First-principles data

| formula | space group | case | theory | remark | result |
|---|---|---|---|---|---|
| N(CH3)2 overlayer on NiAl(110) with both Al and Ni exposed | - | 0.94 nm² cell | rev-vdW-DF2 | - | work function Φ at 4.3 nm⁻² 3.81 eV; mean Bader partial charge summed over each adsorbate, at 4.3 adsorbates per square nanometer -0.71 e; work function Φ at 5.3 nm⁻² 3.78 eV; mean Bader partial charge summed over each adsorbate, at 5.3 adsorbates per square nanometer -0.78 e |
| bare NiSi(010), in the setting Pnma, whose b is the shortest axis | - | C atom (in CH3Al; bonded to 3 H and Al) of reacted AlHMe2 (split into CH4Al (on Ni and Si) and CH3 (on Si)), coverage 0.89 per nm² | PBEsol ΔSCF on r²SCAN+rVV10 geometries | not checked against measurements; the thin slab distorts; the surface is metastable, as it has a lower form; other products may be lower | core-level C 1s binding-energy shift (relative to C bonded to 3 H and Al in gaseous AlHMe2, after adding the adsorbate-free surface's work function) -1.97 eV |
| second transition state of Si-O bond rupture in the wet etching of SiO2 by aqueous HF2⁻ (cluster model Si(OSiH3)(OH)2-OH) | - | 3 further explicit waters, etchant at 1 mol/L, associative path; at this point: 2 H transfers | ωB97M-V/SMD//B3LYP-D4 | - | WBI(Si–O_leaving) 0.51; intrinsic atomic orbital partial charge on the central silicon atom 1.91 e; net atomic charge of the leaving O from IAO population analysis -0.82 e |
| amorphous multicomponent oxide with In, Ga and Zn cations in a mole ratio of 3:2:1 | - | Ga atom (neighbours O at 1.84, 1.84 and 1.86 Å; nearest metal In at 2.87 Å; 1.82 Å from the defect) with the most spin in its sphere at an O vacancy (charge +1; the missing O was bonded to 3 In and 1 Ga; nearest metals Ga at 1.8 Å, In at 2.3 Å, In at 2.6 Å, In at 2.7 Å and In at 3.7 Å) | LAK on r²SCAN geometries | a learned potential made the glass; this form is never the stable one in HSE06 | s contribution to the local spin moment in the PAW sphere 0.097 electrons; on-site p spin magnetisation within the PAW radius 0.095 electrons; d contribution to the atomic spin moment inside the PAW sphere 0.002 electrons |
| COH(a) → CO(a) + H(a) on Al3Sc(111)-Al/Sc | - | - | RPBE//rev-vdW-DF2 | - | forward barrier Ea,fwd, referenced to the adsorbed reactant 0.59 eV |
| CsCl-type IrGa | Pm-3m | r2SCAN structure | r²SCAN + SOC + Boltzmann transport with a constant relaxation time | the same calculation in r2SCAN missed its lab check on Hall coefficients for a constant mean free path; the mean Hall coefficient's sign depends on the scattering that is assumed | low-field ordinary Hall constant at 295 K (positive if hole-like) 1.32 ×10⁻¹⁰ m³/C |
| interstitial H in amorphous In-Ga-Zn oxide (In:Ga:Zn = 1:2:1) | - | 171-atom sample no. 7 | DFT (r2SCAN) | a learned potential made the glass; not checked against measurements; the RPA puts such levels lower in energy | depth of the (+1/-1) level below the conduction band edge with each charge state at its most stable site and only the hydride counted at -1 -0.73 eV; (+1/-1) charge transition level below the conduction band minimum, between the most stable site of each charge state -0.73 eV |
| methylated amorphous SiO2 with 2.8 Si-CH3/nm² and 1.4 OH/nm² (model of SiOCH) | - | MoCl5 adsorbed on a full inhibitor layer of acetic acid (bound by AcOH + OH* → C2H3O2* + H2O; 0.7 per nm²), 1.45 nm² cell | r²SCAN+rVV10 | one patch of a glass that a learned potential made; the slab may have a lower form | closest approach of the molecule's Cl to any surface O atom 3.00 angstrom; precursor Mo height above the top non-hydrogen atom of the undisturbed layer 1.1 angstrom; net Bader charge of the adsorbed molecule -0.01 e |